When monoclinic WYN₃ (Pm, #6) is calculated with r2SCAN, the phonon cut-off frequency ν_max is 1017 cm^-1, the highest zone-centre LO frequency is 1017 cm^-1, the phonon band center is 396 cm^-1, the Debye temperature from the mean lattice vibrational frequency is 759 K, the largest phonon band gap is 79 cm^-1 and the zero-point energy is 73.6 meV per atom.
We ran r2SCAN on rhombohedral beta-cuprous thiocyanate and found that its root mean square atomic displacement (Cu, ∥ c, 298 K) is 0.105 Å, its 298 K rms displacement ⟨u_⊥c²⟩^(1/2) of copper atoms is 0.161 Å, its root mean square atomic displacement (C, ∥ c, 298 K) is 0.099 Å, its 298 K rms displacement ⟨u_⊥c²⟩^(1/2) of carbon atoms is 0.144 Å, its root mean square atomic displacement (N, ∥ c, 298 K) is 0.098 Å and its 298 K rms displacement ⟨u_⊥c²⟩^(1/2) of nitrogen atoms is 0.179 Å.